ScSiGeTaO8 (space group #119) / vdW-DF2 / mean atomic volume 11.6 Å^3/atom
Sr3ZrFe2O9 (space group #164) / r²SCAN / a-axis lattice constant 5.554 Å / lattice parameter c 6.831 Å
CaScBi2 (space group #166), Sb_Bi, 1 of 14 replaced / r2SCAN+rVV10+SOC (remark: doubtful: it includes the strain energy of another functional's geometry) / energy of substitution -0.40 eV
V2PdAgS4 (space group #164), (11-20) slab, film thickness 4.7 Å / PBEsol+DMFT / largest paramagnetic-state d-shell local moment at long times 0.595 μB / maximum instantaneous local moment of a d shell 1.863 μB / ratio of the quasiparticle effective mass to the band mass 1.380
Ba2RuN2 (space group I4/mmm), La substituting for Ba, 1 in 10 / LDA / calculated energy gap between occupied and unoccupied states 0.000 eV
La3Pt2NiIn3 (space group #157), V_In^0, 27-site supercell / HSE (remark: doubtful: the average over energy may be far from the value at the Fermi level itself, and can even change the other way) / D(E) averaged from about 0.4 eV below to about 0.4 eV above EF 0.552 states/eV per atom
Cu3AsSe4 (space group #121), Rh_Cu (site 1 of 2), 1 of 12 replaced / LDA / D(E) averaged from about 0.4 eV below to about 0.4 eV above EF 0.442 states/eV per atom
Y2CoPtC (space group P4/mmm), Ni substituting for Co, 1 in 6 / HSE12 / D(E) averaged from about 0.4 eV below to about 0.4 eV above EF 0.326 states/eV per atom
Zn5STe4 (space group Imm2), (100) surface, 4.2 Å film / LDA / ionisation energy 5.69 eV
MgY8S4 (space group #87), (1 0 1) slab, film thickness 11.0 Å / SOGGA / calculated energy gap 0.00 eV
La6In2Sb (space group #189), (10-10) slab, film thickness 22.6 Å / GGA-PBEsol / work function 3.00 eV
Ba2Pt5Au5 (space group #47), Sr_Ba (next to 6 Au and 12 Pt), 1 of 4 replaced / r2SCAN+SOC / D(E) averaged from about 0.4 eV below to about 0.4 eV above EF 0.460 states/eV per atom